{"compound": "barium aluminum tantalate", "space_group": "R-3m", "system": "Zn(Al) defect (site 1 of 2), 1 in 4", "method": "PBEsol", "remark": "doubtful", "total spin magnetic moment of the cell [μB]": 0.252, "highest spin moment of any atom [μB]": 0.027}
{"compound": "monoclinic lanthanum tantalate", "system": "Sr(La) defect, 1 in 4", "method": "r²SCAN+rVV10", "total spin magnetic moment of the cell [μB]": 1, "highest spin moment of any atom [μB]": 0.504}